* diffusion of Ta along a Σ9 (114)[11̄0] symmetrical tilt grain boundary in body-centred cubic Mo: r²SCAN (remark: this method missed its lab check) energy difference between substitutional Ta and the most stable state of Ta there 0.00 eV, relative energy of the substitutional Ta–vacancy pair on Mo sites, referenced to the most stable Ta state there 1.54 eV, relative energy of the Ta interstitial or interstitialcy, referenced to the most stable Ta state there 1.48 eV